cubic yttrium oxide [Ia-3], F-on-O substitution (FO), charge 0, spin 1/2, about C1 symmetry, nucleus: Y with 6 O at 2.24 to 2.37 Å, 3.67 Å from the atom with the most spin by DFT-HSE06 (remark: this charge is never the stable one) -> spin-up minus spin-down electron count in the atom's Voronoi cell 0.131 electrons, s contribution to the site's PAW-sphere spin magnetisation 0.005 electrons, site-projected net spin of p character (PAW sphere) 0.020 electrons, d-orbital spin population in the atom's PAW sphere 0.062 electrons, f component of the site's PAW-sphere spin magnetisation 0.004 electrons
4H-SiC [P63mc], P on Si's site next to a vacancy of C, 4H polytype, charge 0, spin 1/2, on the quasi-cubic site of C and the quasi-cubic site of Si, about Cs symmetry, nucleus: Si with 4 C at 1.88 to 1.89 Å, 3.06 Å from the atom with the most spin, mean of 2 alike by PBEsol on HSE06 geometries -> spin-up minus spin-down electron count in the atom's Voronoi cell 0.019 electrons
monoclinic hafnium oxide, Cu-on-Hf substitution (CuHf), charge 0, spin 1/2, about C1 symmetry, nucleus: Hf with 7 O at 2.06 to 2.16 Å, 2.06 Å from the atom with the most spin by r2SCAN on HSE06 geometries (remark: a lower, rearranged state exists) -> spin-up minus spin-down electron count in the atom's Voronoi cell -0.017 electrons
silicon-I, Zn–Zn complex (ZnSi–ZnSi), charge +1, spin 1/2, about C2h symmetry, nucleus: Si with 4 Si at 2.35 to 2.36 Å, 3.82 Å from the atom with the most spin, mean of 2 alike by r2SCAN on HSE06 geometries (remark: probably depends on the cell's size; sensitive to the k-mesh) -> spin-up minus spin-down electron count in the atom's Voronoi cell 0.014 electrons
alpha-quartz silica [P3221], vanadium-on-Si substitution, charge 0, spin 1/2, about C2 symmetry, nucleus: V with 4 O at 1.76 to 1.77 Å, part of the defect and with the most spin by r2SCAN on HSE06 geometries -> spin-up minus spin-down electron count in the atom's Voronoi cell 0.918 electrons
IGZO (InGaZnO4) [P2/m], Os-on-Ga substitution (OsGa), Ga and Zn ordered in rows, charge +2, spin 1/2, about Cs symmetry, nucleus: Os with 5 O at 1.82 to 2.06 Å, part of the defect and with the most spin by DD-PBE0 on HSE06 geometries -> spin-up minus spin-down electron count in the atom's Voronoi cell 0.680 electrons
beta-silicon nitride [P63/m], O–O complex (O_i–O_i), charge -1, spin 1/2, about C1 symmetry, nucleus: Si with 4 N at 1.72 to 1.74 Å, 2.61 Å from the atom with the most spin by PBEsol on HSE06 geometries -> spin-up minus spin-down electron count in the atom's Voronoi cell 0.024 electrons